Simulation summary

non-crystalline In-Zn oxide of metal composition In:Zn = 2:1, metal with a share of the trapped electrons at interstitial H (charge -1; with two electrons trapped on metals) | DFT (r2SCAN) (remark: such values missed their lab check, which had only other elements; a learned potential made the glass; most sites may ionize in a larger cell; some sites aren't minima in HSE06; most sites include a lasting rearrangement of the glass; most sites are probably less stable than at charge +1) | mean magnitude of the ¹¹⁵In quadrupolar coupling constant C_Q over the 7 sites coordinated by 5 O 164 MHz
a-InGaZnO4 (cooling rate 3 K/ps), nearest metal to an H on metal at interstitial H (charge -1) | LAK on r2SCAN geometries (remark: such values missed their lab check, which had only other elements; a learned potential made the glass; most sites include a lasting rearrangement of the glass; most sites probably have a lower form) | average absolute ¹¹⁵In quadrupole coupling constant C_Q over 8 sites occupied by In 291 MHz | lowest absolute value of C_Q(¹¹⁵In) across 8 sites occupied by indium 102 MHz | ¹¹⁵In C_Q magnitude (max. of 8 In sites) 459 MHz | 1σ width of the distribution of indium-115 quadrupolar coupling (C_Q) magnitudes over 8 In sites 126 MHz | average of abs(C_Q) for indium-115 over the 3 sites where it is bound to 4 O and 1 H 270 MHz | average of abs(C_Q) for indium-115 over the 4 sites where it is bound to 5 O and 1 H 263 MHz
non-crystalline In-Zn oxide of metal composition In:Zn = 1:1, nearest metal to an H on metal at an O vacancy holding two H (charge +2) | DFT (r2SCAN) (remark: such values missed their lab check, which had only other elements; a learned potential made the glass; some sites include a lasting rearrangement of the glass) | average absolute ¹¹⁵In quadrupole coupling constant C_Q over 4 sites occupied by In 155 MHz | lowest absolute value of C_Q(¹¹⁵In) across 4 sites occupied by indium 104 MHz | ¹¹⁵In C_Q magnitude (max. of 4 In sites) 193 MHz | 1σ width of the distribution of indium-115 quadrupolar coupling (C_Q) magnitudes over 4 In sites 45 MHz
In-Ga-Zn oxide (amorphous, 2:1:1 metal atomic ratio), metal with a share of the trapped electrons at an O vacancy holding one H (charge -1; with two electrons trapped on metals) | HSE06 on r2SCAN geometries (remark: such values missed their lab check, which had only other elements; a learned potential made the glass; most sites may ionize in a larger cell; some sites aren't minima in HSE06; some sites include a lasting rearrangement of the glass; most sites are probably less stable than at charge +1) | average of abs(C_Q) for indium-115 over the 3 sites where it is bound to 4 O and 1 H 247 MHz | mean magnitude of the ¹¹⁵In quadrupolar coupling constant C_Q over the 5 sites coordinated by 5 O 245 MHz